- tetragonal Na7O4H(0 0 1) slab (P4/nmm): the study of adsorption in BEEF-vdW (on RPBE's structures) BEEF-vdW uncertainty in the adsorption energy of H2O 0.23 eV
- monoclinic MoVZn2RbO8(2 0 -1) slab (P21/c): the study of adsorption in BEEF-vdW (on RPBE's structures) BEEF-vdW uncertainty in the adsorption energy of H2O 0.20 eV, BEEF-vdW uncertainty in the adsorption energy of NH3 0.18 eV, BEEF-vdW error estimate for the adsorption energy of H2O relative to that of NH3 0.09 eV